Calculated properties

At the r2SCAN meta-GGA level, the (331) surface of half-Heusler LiInSn (F-43m) shows an E_surf of 0.56 J m-2.

According to r2SCAN meta-GGA, Ni4GaSi7(110) surface (P-43m, no. 215) (spin polarisation off) has an E_surf of 1.37 J m-2.

At the DFT (PBEsol) level, the (101) surface of TiMo7N12 (Cm) shows an E_surf of 1.98 J m-2.

According to r2SCAN meta-GGA, HfWSi(210) surface (Pnma, no. 62) has an E_surf of 2.35 J m-2.

According to r2SCAN meta-GGA, LiSrCaMg2AlN4(201) surface (C2/m, no. 12) has an E_surf of 0.86 J m-2.

At the r2SCAN meta-GGA level, the (20-21) surface of Zr6NiSb2 (P-62m) (no spin) shows an E_surf of 1.72 J m-2.

According to r2SCAN meta-GGA, the (105) surface of Zr2Cu3 (I4/mmm) has an E_surf of 1.82 J m-2.

According to r2SCAN meta-GGA, Ca5Mg4V6O24(110) surface (C2, no. 5) has an E_surf of 0.83 J m-2.